Simulation summary

We ran DFT (PBE) on a SnInAu(11-20) slab in P3m1 (3.7 Å thick) and found that its density of electronic states g(E) within roughly 0.2 eV on either side of the Fermi level is 0.643 states/eV per atom. When AuInSn2 in P4/mmm is calculated with r2SCAN meta-GGA, the density of electronic states g(E) within roughly 0.2 eV on either side of the Fermi level is 0.361 states/eV per atom. When ordered Ta0.5Nb0.5N in P-6m2 is calculated with r2SCAN meta-GGA (remark: doubtful), the density of electronic states g(E) within roughly 0.2 eV on either side of the Fermi level is 0.046 states/eV per atom. We ran DFT (PBEsol) on a chromium mononitride(11-20) slab in P-6m2 (5.3 Å thick) (remark: doubtful) and found that its density of electronic states g(E) within roughly 0.2 eV on either side of the Fermi level is 0.810 states/eV per atom. We ran DFT (PBEsol) on a (010) thin film of In2Pd (~7 Å slab cut parallel to {100} of the tetragonal parent structure, with Au occupying the outermost In sites) (remark: doubtful) and found that its density of electronic states g(E) within roughly 0.2 eV on either side of the Fermi level is 0.450 states/eV per atom. When hcp Cd in P63/mmc is calculated with PW91, the density of electronic states g(E) within roughly 0.2 eV on either side of the Fermi level is 0.277 states/eV per atom and the mean carrier speed at the Fermi energy is 11.90 10⁵ m/s. We ran DFT (PBE) on a niobium disulphide(101) slab in P42/mnm (8.7 Å thick) (remark: doubtful) and found that its density of electronic states g(E) within roughly 0.2 eV on either side of the Fermi level is 0.354 states/eV per atom. We ran DFT (PBEsol) on a SnMn3(0001) slab in P63/mmc (4.2 Å thick) and found that its density of electronic states g(E) within roughly 0.2 eV on either side of the Fermi level is 1.405 states/eV per atom, its near-EF spin polarization is 8.34 % and its largest local spin magnetic moment μ_spin is 2.530 μB. When a PdTiSi2(100) slab in Pmn21 (3.9 Å thick) is calculated with DFT (PBEsol), the density of electronic states g(E) within roughly 0.2 eV on either side of the Fermi level is 0.681 states/eV per atom. We ran DFT (PBE) on a (0001) thin film of ruthenium metal (ca. 9 Å thick, outermost ruthenium exchanged for iron) and found that its density of electronic states g(E) within roughly 0.2 eV on either side of the Fermi level is 1.478 states/eV per atom, its near-EF spin polarization is -43.52 % and its largest local spin magnetic moment μ_spin is 2.606 μB. We ran DFT (PBEsol) on the (001) surface of orthorhombic PtSi in Pnma (9.0 Å film) and found that its density of electronic states g(E) within roughly 0.2 eV on either side of the Fermi level is 0.404 states/eV per atom. When a NiTiGe2(110) slab in Pmn21 (9.8 Å thick) is calculated with r2SCAN meta-GGA, the density of electronic states g(E) within roughly 0.2 eV on either side of the Fermi level is 0.578 states/eV per atom. We ran WC on tetragonal Ni2BaAs2 and found that its density of electronic states g(E) within roughly 0.2 eV on either side of the Fermi level is 0.763 states/eV per atom. We ran DFT (PBE) on RuNiSnSi in Pmn21 and found that its density of electronic states g(E) within roughly 0.2 eV on either side of the Fermi level is 0.439 states/eV per atom. We ran AM05 on a cobalt monogermanide(110) slab in Pm-3m (6.1 Å thick) and found that its density of electronic states g(E) within roughly 0.2 eV on either side of the Fermi level is 0.842 states/eV per atom and its largest local spin magnetic moment μ_spin is 0.000 μB. When a PtZrSi2(010) slab in Pmc21 (13.8 Å thick) is calculated with r2SCAN meta-GGA, the density of electronic states g(E) within roughly 0.2 eV on either side of the Fermi level is 0.609 states/eV per atom.